DFT results

compound  theory  remark  nearest-neighbor Co distance at the lowest-energy site [angstrom]  adsorption height at the most stable site, measured from the clean surface's topmost atom [angstrom]  Bader charge in the most favourable adsorption site [e]  magnitude of the Hirshfeld atomic spin population N↑ − N↓ of the adatom at the minimum-energy site [μB]
isolated Ru adatom on Co(0001) whose top layer contains Ge at a fraction of 1/4  RPBE  functionals disagree on its spin; the added element's arrangement is assumed  2.39  1.57  -0.05  2.30